DFT results

orthorhombic intermetallic Pd$_{4}$InSn [No. 26], (130) facet
functional: r2SCAN
surface energy: 1.20 J/m²

NaLa2CuGa2Ta2O12 [P42/n], (101) surface
functional: r2SCAN
surface energy: 1.21 J/m²

PbZn8Sn3O16 [P2], (101) surface
functional: r2SCAN
surface energy: 1.22 J/m²

AlB2-type B$_{2}$Zr, (0001) facet
functional: r2SCAN
surface energy: 3.91 J/m²

AuCu3-type MgPd$_{3}$, (111) facet
functional: r2SCAN
surface energy: 1.37 J/m²

hexagonal intermetallic Y$_{3}$Ni$_{2}$RuAl$_{3}$ [No. 189], (11$\bar{2}$1) facet, no spin
functional: r2SCAN
surface energy: 1.37 J/m²

cubic scandium aluminum oxide (Sc$_{6}$Al$_{2}$O) [No. 225], (110) facet
functional: r2SCAN+rVV10
surface energy: 1.72 J/m²

LaYScAlO6 [P42], (101) surface
functional: r2SCAN
surface energy: 1.45 J/m²